With rev-vdW-DF2, we obtain for SiI$_{3}$CH$_{3}$ surface species on a Mo$_{5}$Si$_{3}$(110) slab with silicon termination a shortest interfacial I–Mo bond, adsorbate I to surface Mo of 2.83 Å, a carbon–hydrogen bond length in the adsorbate of 1.10 Å, a carbon–silicon bond length in the adsorbate of 1.86 Å and a maximum Si-I bond length within the adsorbate of 2.64 Å.
Calculations on MoI4 adsorbed on Mo(110) precovered with 10.7 CO per nm² (1.12 nm² cell) with rev-vdW-DF2 (remark: an adsorbed state may be short-lived; it may split as it lands; a ligand has nearly left the adsorbed molecule) yield a shortest interfacial I–Mo bond, adsorbate I to surface Mo of 2.83 Å and a maximum Mo-I bond length within the adsorbate of 3.25 Å.